Computed values

[TPSS] trigonal O6Os2Sr (space group No. 162) (remark: doubtful: it includes the strain energy of another functional's geometry): formation energy = -1.42 eV/atom
[PBEsol] MoWPt10 (space group C2/m): formation energy = -0.22 eV/atom
[revTPSS] cubic Fe3W (space group No. 221) (remark: doubtful: it includes the strain energy of another functional's geometry): formation energy = 0.10 eV/atom
[PET-OMat-S (machine-learned potential)] trigonal P2Pd2Zr (space group No. 164): formation energy = -0.85 eV/atom
[PBEsol] tetragonal Hf2Rh3Y (space group No. 123): formation energy = -0.84 eV/atom
[r²SCAN-L] monoclinic C2Ta2TiV (space group No. 6) (remark: doubtful: it includes the strain energy of another functional's geometry): formation energy = -0.64 eV/atom
[PBEsol] trigonal CuSSeY (space group No. 156): formation energy = -1.34 eV/atom
[vdW-DF3-opt2] trigonal S2Se4Sn2Ti (space group No. 156): formation energy = -0.65 eV/atom
[LAK] KLiCdTe2 (space group P3m1) (remark: doubtful: it includes the strain energy of another functional's geometry): formation energy = -0.98 eV/atom
[r²SCAN+SOC] tetragonal Au2MgTa (space group No. 139): formation energy = -0.17 eV/atom
[r²SCAN+SOC] Hf3C2N (space group P-3m1): formation energy = -1.46 eV/atom
[r2SCAN] trigonal ordered W0.5Mo0.5Si2C3 (space group No. 156): formation energy = 0.05 eV/atom